Calculated properties

Within RPBE, the neutral In self-interstitial in Au₂In₃Sn (R3m) (24-atom simulation cell) (remark: doubtful) is found to have a near-Fermi-level density of states (DOS, window half-width ≈ 0.4 eV) of 0.324 states/eV per atom. Within PBE+D3(BJ), Se replacing S in MoS₂TaTe₂ (P-6m2) (substitution level 1/8) is found to have a near-Fermi-level density of states (DOS, window half-width ≈ 0.4 eV) of 0.467 states/eV per atom.